DFT results

[PBEsol] Ta5NbCN2 [P3m1]: second-order elastic constant C44 = 126.8 GPa, Poisson's ratio (Hill) = 0.290, longitudinal sound velocity vl (polycrystalline) = 5.637 km/s, S-wave velocity of the polycrystalline material = 3.065 km/s, Debye characteristic temperature from elastic data = 428.9 K